Simulation summary

At the optB88-vdW level, Zr2NSe (P4/mmm) shows an average DOS within approximately ±0.2 eV of the Fermi level of 0.615 states/eV per atom and a Fermi-surface average of vF of 7.030 10⁵ m/s.

At the PBE+D3(BJ) level, NbWS2Se2 (P-6m2) (at 0.5 GPa) shows an average DOS within approximately ±0.2 eV of the Fermi level of 0.475 states/eV per atom.

At the LAK level, cubic sodium tungsten bronze (NaWO3) (remark: doubtful) shows an average DOS within approximately ±0.2 eV of the Fermi level of 0.199 states/eV per atom.

At the r2SCAN level, Nb2S3Se (P3m1) shows an average DOS within approximately ±0.2 eV of the Fermi level of 0.863 states/eV per atom.

At the r²SCAN+SOC level, TaSiGe2 (P-4m2, #115) shows an average DOS within approximately ±0.2 eV of the Fermi level of 0.706 states/eV per atom and a Fermi-surface average of vF of 3.435 10⁵ m/s.

At the rev-vdW-DF2 level, monoclinic tantalum ditelluride (C2/m, #12) (ε_biax = -1% in the (001) plane) shows an average DOS within approximately ±0.2 eV of the Fermi level of 0.361 states/eV per atom, a strain-induced change in total energy of 1.791 meV/atom and an avg. in-plane stress (+ = tension) of -1.125 GPa.

According to PBEsol, Ca2CrO4 (I4/mmm) (+3% biaxial strain in the (001) plane) has an average DOS within approximately ±0.2 eV of the Fermi level of 0.490 states/eV per atom, a spin polarization near EF of 98.34 % and a maximum spin magnetic moment on a single atom of 1.744 μ_B.

According to revPBE+D3(BJ), Cu2ZnSnO4 (P4mm, #99) (at p = 1 GPa) has an average DOS within approximately ±0.2 eV of the Fermi level of 0.267 states/eV per atom.

At the PBEsol level, PdNiGe2 (Pmc2_1, #26) (ε_biax = -4.5% in the (001) plane) shows an average DOS within approximately ±0.2 eV of the Fermi level of 0.275 states/eV per atom, a strain-induced change in total energy of 29.77 meV/atom and an avg. in-plane stress (+ = tension) of -7.612 GPa.

According to PBEsol, ZrPtNi2Si4 (Pm, #6) (at p = 16 GPa) has an average DOS within approximately ±0.2 eV of the Fermi level of 0.281 states/eV per atom.

According to PBE, W5Mo2 (C2/m) (-1.6% biaxial strain in the (010) plane) has an average DOS within approximately ±0.2 eV of the Fermi level of 0.510 states/eV per atom, a strain-induced change in total energy of 12.81 meV/atom and an avg. in-plane stress (+ = tension) of -8.316 GPa.

At the PBEsol level, GaAlB2N4 (P3m1, #156) shows an average DOS within approximately ±0.2 eV of the Fermi level of 0.349 states/eV per atom.